We ran MACE-MPA-0 (machine-learned potential) on Mg2Rh2Si (space group P4/mbm) and found that its G_Hill is 38.27 GPa, its E_VRH is 102.9 GPa, its elastic stiffness constant C11 is 166.0 GPa, its elastic stiffness constant C12 is 131.5 GPa, its elastic stiffness constant C13 is 67.67 GPa and its elastic stiffness constant C33 is 148.2 GPa.
We ran HSE06 on Pb substituting for Pd (13-fold site) in Pd6Sn2Te (space group P-62m) (1 in 18) (remark: doubtful: it includes the strain energy of another functional's geometry) and found that its energy of substitution is 2.13 eV.
We ran r2SCAN+SOC on a neutral C vacancy defect (site 3 of 3) in Al2C3Ta2Ti3 (space group R3m) (40-atom cell, from the pure elements) (remark: doubtful: it includes the strain energy of another functional's geometry) and found that its formation energy E_f is 3.45 eV.
When the (110) At2Bi3LiO4 surface (space group Amm2) (5.9 Å film) is calculated with PET-MAD-S 1.6+D3(BJ) (machine-learned potential), the γ_surf is 0.64 J m-2.
We ran PBEsol on B2CS (space group I-42d) and found that its electron effective mass m* is 0.35 m_0.
When Se replacing Br (next to 3 Pb) in a sheet of Br6CaPb2 (1 in 18) is calculated with HSE06, the VBM depth below vacuum is 7.28 eV.
When a (0001) thin film of Fe (about 8 Å thick, with Ag for the outermost Fe) is calculated with PBEsol, the work function Φ is 4.90 eV.
We ran PBEsol on the (110) surface of LaScAgGa (space group F-43m) (10.1 Å film) and found that its γ_surf is 0.99 J m-2.
When F6MnSr (space group R-3m) is calculated with LDA, the largest local magnetic moment (spin contribution) is 2.652 μ_B, the magnetocrystalline anisotropy energy (MAE, easy axis positive) is -0.012 meV/atom, the MAE density (easy axis if positive) is -0.151 MJ/m³ and the orbital moment of the most magnetic element is -0.013 μ_B.
We ran r2SCAN on the (100) ClCuI surface (space group P-1) (16.2 Å film) and found that its DOS within ~0.2 eV of E_F is 0.901 states/eV per atom.
When the (11-20) AlCaCu2 surface (space group R-3m) (12.6 Å film) is calculated with r2SCAN+D3(BJ), the work function Φ is 4.07 eV.
We ran HSE06 on the (10-10) GeHf6Sn2 surface (space group P-62m) (13.1 Å film) (remark: doubtful: it includes the strain energy of another functional's geometry) and found that its γ_surf is 1.98 J m-2.
When the (111) BiCs2F6 surface (space group Fm-3m) (21.5 Å film) is calculated with HSE06 (remark: doubtful: the average over energy may be far from the value at the Fermi level itself, and can even change the other way), the DOS within ~0.2 eV of E_F is 0.521 states/eV per atom.
We ran LDA on the (110) surface of Tl5BiSe4 (space group C2/m) (8.3 Å film) and found that its EA is 3.45 eV.
When AuCaSrZn3 (space group Cm) is calculated with LDA, the theoretical band gap E_g is 0.00 eV.
When a neutral Nb vacancy defect (next to 4 As and 2 P) in As3Nb5P5Ta3 (space group Cm) (32-atom cell) is calculated with r2SCAN, the DOS within ~0.4 eV of E_F is 0.398 states/eV per atom.
When AlGa2Hf2W (space group C2/m) is calculated with r2SCAN, the polycrystalline shear wave velocity is 2.939 km/s and the θ_D^el is 376.6 K.
When Au4In8Ti3Zr (space group I4/mmm) is calculated with vdW-DF2 (remark: doubtful: it includes the strain energy of another functional's geometry), the energy of mixing ΔE_mix (reference states: TiAuIn2 and ZrAuIn2, both in space group P4/mmm) is 2.137 meV/atom.
We ran r2SCAN on Al3CoTa2 (space group P63/mmc) and found that its theoretical band gap E_g is 0.00 eV.
Experiment gives AgInTe2 (I-42d) a band gap of 0.95 eV (300 K, thermal gap). When chalcopyrite AgInTe2 is calculated with r2SCAN0, the theoretical widest band gap in the vicinity of the Fermi level is 1.792 eV and the theoretical highest occupied to lowest unoccupied eigenvalue gap is 1.792 eV.
When Ni2SnY2 (space group P2/m) is calculated with HSE06, the DOS within ~0.4 eV of E_F is 0.436 states/eV per atom.
When a neutral Ga interstitial in AgCa2Ga6Sn (space group P-4m2) (30-atom cell) is calculated with HSE06, the DOS within ~0.4 eV of E_F is 0.275 states/eV per atom.
We ran r2SCANh on Nb replacing Se in MgO4Se (space group I-4) (1 in 8) and found that its theoretical widest band gap in the vicinity of the Fermi level is 4.860 eV, its theoretical highest occupied to lowest unoccupied eigenvalue gap is 0.000 eV, its net spin magnetisation per cell is 1 μ_B and its largest local magnetic moment (spin contribution) is 0.249 μ_B.
When the (11-20) C2Sn2Ta3Ti surface (space group P3m1) (4.8 Å film) is calculated with HSEsol+SOC, the work function Φ is 4.11 eV.